Simulation summary

Within r²SCAN+D3(BJ), Pb₄H₆Cl₁₀Si₄ (P1̄, No. 2) (-3.6% [100] uniaxial strain) is found to have an elastic strain energy of 1.662 meV/atom and a uniaxial stress (tension positive) of -0.506 GPa. CsCaSbCl₆ (P312, No. 149) (+0.5% equibiaxial strain in (0001)) was studied in MACE-MPA-0 (machine-learned potential), where its elastic strain energy equals 0.155 meV/atom and its half-trace of the in-plane stress tensor (compression negative) equals 0.127 GPa. La₄Y₃AlO₁₂ (P1̄, No. 2) (+1.2% equibiaxial strain in (100)) was studied in r²SCAN, where its elastic strain energy equals 2.549 meV/atom and its half-trace of the in-plane stress tensor (compression negative) equals 2.572 GPa. Within SevenNet-l3i5 (machine-learned potential), Ba₃SrTa₂O₉ (P6₃/m, No. 176) (+2.4% equibiaxial strain in (0001)) is found to have an elastic strain energy of 9.301 meV/atom and a half-trace of the in-plane stress tensor (compression negative) of 3.539 GPa. PtNi7 (P-6m2) (+2.4% biaxial strain in the (0001) plane) was studied in SevenNet-l3i5 (machine-learned potential), where its elastic strain energy equals 12.42 meV/atom and its half-trace of the in-plane stress tensor (compression negative) equals 6.720 GPa. HfMoN₂ (P6̄m2, No. 187) (-1.5% equibiaxial strain in (101̄0)) was studied in PET-MAD-S 1.6 (machine-learned potential), where its elastic strain energy equals 6.527 meV/atom and its half-trace of the in-plane stress tensor (compression negative) equals -6.658 GPa. KAgC2N2 (R-3m) (-3% uniaxial strain along [1-100]) was studied in GGA-PBEsol, where its elastic strain energy equals 0.508 meV/atom and its uniaxial stress (tension positive) equals -0.174 GPa. Within r²SCAN, YBO₂Se (Cmc2₁, No. 36) (+1.2% [010] uniaxial strain) is found to have an elastic strain energy of 0.429 meV/atom and a uniaxial stress (tension positive) of 0.755 GPa.